Computed values

PBEsol ΔSCF on HSE06 geometries gives an N atom (bonded to 2 Si at 1.72 to 1.76 Å and 1 Ga at 1.97 Å; 0.0 Å from the defect's centre; 1.3 Å into the amorphous Si3N4 from the interface at the metal face (0001) of Al0.25Ga0.75N) at an N dangling bond (backed by two Si and one Ga) (charge +1; 1.3 Å into the amorphous Si3N4 from the interface at the metal face (0001) of Al0.25Ga0.75N) in a stack of Si3N4/Al0.25Ga0.75N (polar faces) (remark: atoms' shifts narrowly missed their lab check; one small model of the interface; includes a wider rearrangement of the stack) a ΔEB(N 1s) relative to the same atom in the defect-free system of -0.94 eV, a N 1s core-level shift in the initial-state approximation, with respect to the same atom in the absence of the defect of -0.69 eV and a N 1s chemical shift due to final-state effects, relative to the same atom in the defect-free system of -0.25 eV.